{"compound": "Rb2CuBr7", "space_group": "#139", "method": "PET-MAD-S 1.6 (machine-learned potential)", "formation energy per atom [eV/atom]": -1.07}